Computed values

Calculations on Ga₂Al₂Hf₃Sn₂O₁₆ (C2/m, No. 12) with r²SCAN yield a volume per atom of 11.8 Å3/atom.

With r²SCAN, we obtain for the (1 0 0) facet of ReP₃ (Pnma, No. 62) (remark: may be polar) a surface energy of 1.55 J/m².

With GGA-PBEsol, we obtain for Y₄ZrRh₂N (C2/c, No. 15) a net spin moment of 0.00 Bohr magnetons per atom.

With GGA-PBEsol, we obtain for Co3BeSi4 (C2/m) a G-modulus of 84 GPa and an elastic modulus of 221 GPa.

With r2SCAN+rVV10, we obtain for half-Heusler YAuPb a net spin moment of 0.00 Bohr magnetons per atom.

Calculations on BaO (P6₃/mmc, No. 194) with a symmetry test for polarity (on r2SCAN's structure) yield an ideal switching field of 0 MV/cm.

With r²SCAN, we obtain for TiVN₂ (R3̄m, No. 166) a mass per unit volume of 5.68 g/cm³, an E_compound − E_competing phases of 27 meV atom⁻¹, an E_coh per atom of 6.36 eV per atom and a N(EF) of 0.12 per eV per atom.

Calculations on K₂NaAlH₂F₄ (I4/mmm, No. 139) with G0W0 with the Bethe-Salpeter equation (from r2SCAN) yield a lowest direct exciton energy (G0W0+BSE) of 8.63 eV and a calculated exciton binding energy Eb accounted for in the optical band gap of 1.53 eV.

With r²SCAN, we obtain for the (1 0 5) facet of alpha-PrIr₂Si₂ a surface energy of 1.73 J/m².

Calculations on Ta₄IrSi₃ (I4/mcm, No. 140) with GGA-PBEsol yield a mass per unit volume of 13.71 g/cm³, an E_compound − E_competing phases of 78 meV atom⁻¹ and a N(EF) of 0.57 per eV per atom.

Calculations on GeSi8C9 (I-4m2) with r²SCAN yield a Debye velocity vD of 8.12 km s⁻¹, a longitudinal sound velocity along the fastest direction of 12.55 km s⁻¹, a slowest speed of sound in any crystal direction of 6.20 km s⁻¹, a longitudinal acoustic impedance of the polycrystalline aggregate of 41.7 MRayl and a Cahill's glass limit of the phonon thermal conductivity at 300 K of 1.71 W/(m·K).

With r²SCAN, we obtain for the (1 0 3) facet of tetragonal La₄Ni₃O₁₀ a surface energy of 1.38 J/m².

With r²SCAN, we obtain for Mg₂Ni₄Cr₃Mo₃O₂₄ (Amm2, No. 38) a highest magnetic moment on any atom of 1.60 μ_B, a volume magnetization μ0M of 0.00 T and a FM stabilisation energy against the most favourable competing order of -14 meV per magnetic atom.

Calculations on Sr₈Zr₂Ta₁₉Fe₁₄Co₇Sn₅Sb₁₆S₈ (Imm2, No. 44) (gap: HSE06, wavelength: 365, period: 100, width: 30, height: 150) with Meep, on r2SCAN with the gap of HSE06 yield a WGP ER (λ = 365 nm) of 38.1 dB and a wire-grid polarizer transmittance at 365 nm of 64 %.

Calculations on Sc₄ZrC₂N₃ (R3̄m, No. 166) with r²SCAN yield a bulk modulus B of 203 GPa.

With GGA-PBEsol, we obtain for Zr₅In₃B (P6₃/mcm, No. 193) a formation energy per atom of -0.47 eV per atom.